CsBeCl3 (C2/m, #12) / r2SCAN+rVV10 / nearest-neighbour Be–Cl distance 1.98 Å / nearest-neighbour Cs–Cl distance 3.50 Å